Computed values

Compound  System  Method  Remark  Result
CuPd(110) on top of Si-terminated CoSi(111)  -  r2SCAN+rVV10  -  interfacial distance 1.28 Å
Cmcm Nb2B3(010) on Pn-3m Cu2O(111)  -  r2SCAN+rVV10 with HSE06 band edges  this method failed a lab check: a barrier's change between two metals on one substrate  electron Schottky barrier 0.89 eV; hole Schottky barrier 1.06 eV
Cd on AlGaAs2(001)  -  r2SCAN with HSE06 band edges  this method failed a lab check: a barrier's change between two contacts on one III–V crystal; this method failed a lab check: a barrier's change between two nitrides or other such compounds on Si or Ge  electron Schottky barrier 1.35 eV; hole Schottky barrier 0.39 eV
orthorhombic ZrGe₂(021)/cubic ZrOS(110) stack  -  r2SCAN+rVV10 with HSE06 band edges  this method failed a lab check: a barrier's change between two metals on one substrate  electron Schottky barrier 1.00 eV; hole Schottky barrier 2.48 eV
GaSb0.3125As0.6875/Al0.8125In0.1875As heterostructure, strained to GaSb0.3125As0.6875 (001)  -  HSE06 with spin–orbit coupling  -  conduction band step from GaSb0.3125As0.6875 to Al0.8125In0.1875As 0.316 eV; valence band step from Al0.8125In0.1875As to GaSb0.3125As0.6875 0.762 eV; calculated Eg(GaAs₀.₆₈₇₅Sb₀.₃₁₂₅) 0.819 eV; calculated Eg(In₀.₁₈₇₅Al₀.₈₁₂₅As) 1.897 eV
I-42d CuAlSe2(110) on I-42d ZnGeAs2(110)  -  HSE06  not checked against measurements  valence band step from ZnGeAs₂ to CuAlSe₂ -0.70 eV; conduction band step from ZnGeAs₂ to CuAlSe₂ 0.56 eV
LaRh₃/ZnS(110) metal-semiconductor junction  -  r2SCAN with HSE06 band edges  this method failed its lab check  electron Schottky barrier 0.93 eV; hole Schottky barrier 2.43 eV
Cmmm Ta5B6(010) on Pm-3m NbRh3(110)  -  r2SCAN+rVV10  -  minimum interfacial distance 1.87 Å
cubic TiTc(110)/cubic InP(110) interface  -  r2SCAN+rVV10  -  minimum interfacial distance 2.37 Å; interfacial dipole 0.56 eV
crystalline PtRu on amorphous Al2O3  -  r2SCAN  a learned potential made the glass; this method failed its lab check  effective work function of the metal on the dielectric 5.310 eV
Li(110) on top of α-silicon nitride-structured Si₃N₄(0001)  -  r2SCAN+rVV10  -  interfacial distance 1.08 Å
Ir₂Si/AlGaAs₂(110) metal-semiconductor junction  -  r2SCAN with HSE06 band edges  this method failed its lab check  electron Schottky barrier 1.06 eV; hole Schottky barrier 0.68 eV
cubic Li₃NbO₄(110)/cubic Mg₂GeO₄(110) interface  -  r2SCAN+rVV10  -  interfacial work of separation 1.11 J m-2; minimum interfacial distance 1.80 Å; interfacial dipole -0.48 eV
β-Ga₁.₂₅Al₀.₇₅O₃/β-AlGa₀.₇₅In₀.₂₅O₃ heterostructure, strained to β-Ga₂O₃ (−201)  -  a dielectric-dependent hybrid with spin–orbit coupling  this method failed a lab check: barrier for holes  valence band step from β-AlGa0.75In0.25O3 to β-Ga1.25Al0.75O3 -0.059 eV
a-Be₀.₅Si₀.₅O₁.₂₉N₀.₁₄/Si heterojunction  -  dielectric-dependent PBE0  a learned potential made the glass; this method failed its lab check  calculated band gap of the dielectric 8.281 eV
YZn on c-BN(001)  -  r2SCAN  -  areal energy density of the interface 1.95 J m-2
substitutional Sc on the Ni site at the NiGe(101)/Ge(111) interface  1.79 x 10^14 cm^-2  HSE06  another sort of site lies lower; a nearly equal site gives another shift; a lone dopant may differ; an idealized interface; the same calculation in r2SCAN failed its lab check  electron Schottky barrier height 0.57 eV; hole barrier height 0.18 eV
orthorhombic Cu₂SnTe₃(010)/tetragonal MnO₂(110) interface  -  r2SCAN+rVV10  this method failed a lab check: work of separation  interfacial work of separation 1.16 J m-2
P63/mmc NiSb(0001) on P-31c Ti6O(0001)  -  r2SCAN+rVV10  -  interfacial work of separation 3.65 J m-2; minimum interfacial distance 2.33 Å; Φ(NiSb) − Φ(Ti₆O) -0.14 eV
cubic ZrN(100)/tetragonal AgLaOS(001) interface  -  r2SCAN+rVV10  this method failed a lab check: work of separation  interfacial work of separation 1.30 J m-2
trigonal TiSe₂(0001)/hexagonal Hf(0001) interface  -  r2SCAN+rVV10  -  interfacial work of separation 2.27 J m-2; minimum interfacial distance 2.61 Å; Φ(TiSe₂) − Φ(Hf) 0.94 eV
cubic BaSnO₃(110) grown on orthorhombic ZrGeTe₄(010)  -  r2SCAN+rVV10 with HSE06 band edges  -  valence band step from ZrGeTe₄ to BaSnO₃ -2.82 eV; conduction band step from ZrGeTe₄ to BaSnO₃ -0.87 eV
RuAl(110) on top of VC(110)  -  r2SCAN+rVV10  -  interfacial distance 1.61 Å
cubic Ag(100)/orthorhombic CaSc₂O₄(001) stack  -  r2SCAN+rVV10 with HSE06 band edges  this method failed a lab check: a barrier's change between two metals on one substrate  electron Schottky barrier 1.86 eV; hole Schottky barrier 3.34 eV